Simulation summary

vdW-DF-cx predicts that rhombohedral Au5W (R32) (remark: doubtful: it includes the strain energy of another functional's geometry) has a formation energy of 0.4 eV/atom.

MS1 gives orthorhombic ordered Hf0.5Ti0.5NiW (Imm2) a formation energy of -0.1 eV/atom.

PBEsol predicts that tetragonal CuCdCa (P4/nmm) has a formation energy of -0.1 eV/atom.

PET-MAD-S 1.6 (machine-learned potential) predicts that tetragonal Nb2MoSi2 (P4/mbm) has a formation energy of -0.6 eV/atom.